Computed values

compound & symmetry & theory & mean interband ε″ (800–2500 nm) \\
\hline
B6Nb2Ti2V & Cmmm, no. 65 & r²SCAN & 39 \\
Ge4IrLa2Rh3 & P-4m2, no. 115 & r²SCAN & 24 \\
BCaPt2Rh & P4/mmm, no. 123 & r²SCAN & 31 \\
Ge2InTe3Y6 & C2/m, no. 12 & r2SCAN+rVV10 & 16 \\
Co3In2V & P4/mmm, no. 123 & r²SCAN & 35 \\
Co5Ta & Cmmm, no. 65 & r²SCAN & 41 \\
La3PTe2 & P-3m1 & r2SCAN+rVV10 & 3.6 \\
Ga2PdZr & Cmcm, no. 63 & r²SCAN & 24 \\
Ge2La2Mg & P4/mbm, no. 127 & r²SCAN & 14 \\
HfSi2Zr2 & P4/mbm, no. 127 & r²SCAN & 29 \\
Al3Cu4Mg & P4/mmm, no. 123 & r²SCAN & 27 \\
MoScSi & Pnma, no. 62 & r²SCAN & 26 \\
Ag5Bi & Cmmm, no. 65 & r²SCAN & 42 \\
BaGePd3 & Imma, no. 74 & r²SCAN & 18 \\
Hf2NbRh5 & Pbam & r²SCAN & 42 \\
Sc4Y5 & P6_3/mcm, no. 193 & r²SCAN & 30 \\
Ag5Au4Pt & P4/mmm, no. 123 & r²SCAN & 25 \\
CoLa6NiSn2 & I4/mmm, no. 139 & r²SCAN & 34 \\
Au2ScSi2Y & P3m1, no. 156 & r²SCAN & 15 \\
Ac2Au3Al4Ge & P-4m2 & r²SCAN & 36 \\
Nb4RuTa4 & I4/mmm, no. 139 & r²SCAN & 42 \\
Hg3OsSc4 & P4/mmm, no. 123 & r²SCAN & 12 \\
AcRh2Sn & R-3m, no. 166 & r²SCAN & 31 \\
Au6Hf2Mg & C2/m, no. 12 & r²SCAN & 26 \\